Calculated properties

crystal	space group	case	functional	remark	result
Zr₆TiC₇	#166	neutral vacancy on the zirconium sublattice (site 1 of 3), 42-atom cell	SG4	-	density of states within about 0.4 eV of the Fermi level 0.276 states/eV per atom
ScPt2In	-	(110) film, about 7 Å thick, with Al for the outermost In	optB86b-vdW	doubtful	work function 4.5 eV
Ba3Ti2PbO9	Amm2	neutral O interstitial, 30-atom cell, from the pure elements	r2SCAN	-	formation energy 3.0 eV
Y₂Cu₆Al	#164	(101̄0) face, 13.9 Å film	r2SCAN+SOC	doubtful	density of states within about 0.2 eV of the Fermi level 0.562 states/eV per atom
Zr₂InAl	#123	(110) face, 4.3 Å film	r2SCAN	-	density of states within about 0.2 eV of the Fermi level 1.781 states/eV per atom
TiPdZnAl	#216	(110) face, 6.5 Å film	r2SCAN+SOC	-	density of states within about 0.2 eV of the Fermi level 0.644 states/eV per atom
CaMo6S8	R-3	B substituting for S (next to 1 Ca and 3 Mo), 1 in 16	PBEsol	-	density of states within about 0.4 eV of the Fermi level 0.482 states/eV per atom
Co₆Cu	#12	(001) face, 14.7 Å film	PBEsol	-	density of states within about 0.2 eV of the Fermi level 1.032 states/eV per atom; spin polarisation near the Fermi level -68.62 %; largest spin moment on one atom 1.829 μB
RuAgCu₂	#156	(112̄0) face, 8.0 Å film	BEEF-vdW	doubtful	work function 4.5 eV
chalcopyrite InGaSb₂	-	(110) face, 6.7 Å film	WC	-	ionization potential 4.6 eV
La₅TlSe₃S	#8	-	SOGGA	-	density of states within about 0.4 eV of the Fermi level 0.496 states/eV per atom; energy of mixing from La5TlSe4 and La5TlS4 in the I4/m structure 4.191 meV/atom
TaAl₂	#62	manganese substituting for tantalum, 1 in 8	HSE06	-	substitution energy 0.8 eV